DFT results

Crystal  Space group  Functional  Result
C13H6CrO5  P-1, no. 2  r2SCAN+rVV10  nearest-neighbour bond length d(H–C) 1.08 Å; nearest-neighbour bond length d(C–O) 1.15 Å; shortest C–C bond length 1.34 Å; nearest-neighbour bond length d(Cr–C) 1.83 Å
Cu12ZnAl3  P4/mmm, no. 123  r²SCAN  nearest-neighbour bond length d(Cu–Al) 2.56 Å; shortest Cu–Cu bond length 2.56 Å; nearest-neighbour bond length d(Cu–Zn) 2.56 Å
La2GdSb3  P-3m1, no. 164  r2SCAN+rVV10  nearest-neighbour bond length d(Gd–Sb) 3.15 Å; nearest-neighbour bond length d(La–Sb) 3.25 Å
BaSr4In5  P4/mmm  r²SCAN  nearest-neighbour bond length d(Sr–In) 3.50 Å; nearest-neighbour bond length d(Ba–In) 3.70 Å
sodium zinc phosphate  I-4, no. 82  r²SCAN  nearest-neighbour bond length d(P–O) 1.54 Å; nearest-neighbour bond length d(Zn–O) 1.95 Å; nearest-neighbour bond length d(Na–O) 2.31 Å
Sr2CoGe2O7  P-421m, no. 113  r2SCAN+U  nearest-neighbour bond length d(Ge–O) 1.72 Å; nearest-neighbour bond length d(Co–O) 1.96 Å; nearest-neighbour bond length d(Sr–O) 2.57 Å
tetragonal perovskite potassium niobate  -  r²SCAN  nearest-neighbour bond length d(Nb–O) 1.85 Å; nearest-neighbour bond length d(K–O) 2.78 Å
Zr2Mn17  Cm, no. 8  r²SCAN  shortest Mn–Mn bond length 2.45 Å; nearest-neighbour bond length d(Zr–Mn) 3.01 Å
HfAg2Zn9  R-3m  r²SCAN  shortest Zn–Zn bond length 2.49 Å; nearest-neighbour bond length d(Ag–Zn) 2.86 Å; nearest-neighbour bond length d(Hf–Zn) 2.93 Å
Ni9SiSb2  P4/mmm, no. 123  r²SCAN  shortest Ni–Ni bond length 2.44 Å; nearest-neighbour bond length d(Ni–Si) 2.44 Å; nearest-neighbour bond length d(Ni–Sb) 2.57 Å
BaMg6Ga4  P-6m2, no. 187  r²SCAN  nearest-neighbour bond length d(Mg–Ga) 2.74 Å; nearest-neighbour bond length d(Ba–Mg) 3.62 Å
InPu2Cl6  P-31m  r2SCAN+rVV10  nearest-neighbour bond length d(Pu–Cl) 2.79 Å; nearest-neighbour bond length d(In–Cl) 3.14 Å
La3AgZn2  P4/mmm, no. 123  r²SCAN  nearest-neighbour bond length d(La–Zn) 3.23 Å; nearest-neighbour bond length d(La–Ag) 3.32 Å
KIrHCl6  P1  r2SCAN+rVV10  nearest-neighbour bond length d(H–Cl) 1.40 Å; nearest-neighbour bond length d(Ir–Cl) 2.30 Å; nearest-neighbour bond length d(K–Cl) 3.10 Å
La3Ir5Al6  Pmmn, no. 59  r²SCAN  nearest-neighbour bond length d(Ir–Al) 2.52 Å; nearest-neighbour bond length d(La–Ir) 3.05 Å
Ba6RhAs2Br3  C2/m  r2SCAN+rVV10  nearest-neighbour bond length d(Ba–Rh) 3.08 Å; nearest-neighbour bond length d(Ba–As) 3.21 Å; nearest-neighbour bond length d(Ba–Br) 3.45 Å
CaPbMn2F8  Cmmm  r2SCAN+U  nearest-neighbour bond length d(Mn–F) 2.08 Å; nearest-neighbour bond length d(Ca–F) 2.24 Å; nearest-neighbour bond length d(Pb–F) 2.41 Å
Ca2AgNiN2  Pmmm  r²SCAN  nearest-neighbour bond length d(Ni–N) 1.74 Å; nearest-neighbour bond length d(Ag–N) 2.05 Å; nearest-neighbour bond length d(Ca–N) 2.42 Å
Mg2ScCr3Se8  R-3m  r²SCAN  nearest-neighbour bond length d(Mg–Se) 2.54 Å; nearest-neighbour bond length d(Cr–Se) 2.56 Å; nearest-neighbour bond length d(Sc–Se) 2.68 Å
Ti3PbC2  P63/mmc  r²SCAN  nearest-neighbour bond length d(Ti–C) 2.09 Å; nearest-neighbour bond length d(Ti–Pb) 3.04 Å
Nb6MoIr  Amm2  r²SCAN  nearest-neighbour bond length d(Nb–Mo) 2.79 Å; nearest-neighbour bond length d(Nb–Ir) 2.80 Å; shortest Nb–Nb bond length 2.80 Å
MoPt2GeSi2  Pmc21, no. 26  r²SCAN  nearest-neighbour bond length d(Pt–Si) 2.39 Å; nearest-neighbour bond length d(Pt–Ge) 2.49 Å; nearest-neighbour bond length d(Mo–Ge) 2.56 Å
SrSb2Se4  Cmcm, no. 63  r2SCAN+rVV10  nearest-neighbour bond length d(Sb–Se) 2.76 Å; nearest-neighbour bond length d(Sr–Se) 3.02 Å
cubic double perovskite Sr2CrTaO6  -  r2SCAN+U  nearest-neighbour bond length d(Cr–O) 1.97 Å; nearest-neighbour bond length d(Ta–O) 1.97 Å; nearest-neighbour bond length d(Sr–O) 2.79 Å